DFT results

PtCu3 in No. 221
functional: r2SCAN
elastic modulus C44: 92.32 GPa
Hill-averaged Poisson ratio: 0.354
longitudinal sound speed in the polycrystalline material: 4.621 km s⁻¹
isotropic aggregate VS: 2.196 km s⁻¹
θD from elastic constants: 316.9 K

HgClI in No. 115, [100], [001] shear strain component = +4.5%
functional: HSE06@PBE
theoretical smallest direct gap: 1.647 eV

LaZn2 in No. 74, under an applied pressure of 4 GPa
functional: PBEsol
N(E) within ~0.2 eV of EF: 0.638 states/eV per atom

Ga2AlN3 in No. 186
functional: MACE-MPA-0 (machine-learned potential)
V/N: 11.4 Å³ per atom

La3AgAu2O6 in No. 12
functional: revPBE
E_f: -2.14 eV per atom

GeSi5 in Cm, -1.2% biaxial strain in the (001) plane
functional: GFN1-xTB (tight binding)
E_strain: 3.275 meV atom⁻¹
⟨σ∥⟩ (tension positive): -1.851 GPa

BiNb2SbS4 in No. 164, (0001) plane strained biaxially by -1%
functional: PBE
εzz (z normal to the (0001) plane): 0.324 %

YAlO3 in R-3c
functional: PBEsol0
theoretical band gap: 7.43 eV

CdZn4S5 in No. 119
functional: PBE+D3
electron effective mass m*: 0.16 m_0

Zn4S3Se in No. 156
functional: PET-OMAD-S+D3(BJ) (machine-learned potential)
V/N: 19.4 Å³ per atom

YSc2AlN4 in R3m
functional: PBE
E_f: -1.55 eV per atom

Sb4S3Se3, freestanding sheet, biaxial strain ε∥ = -1%
functional: LDA
remark: doubtful
ionization energy: 5.51 eV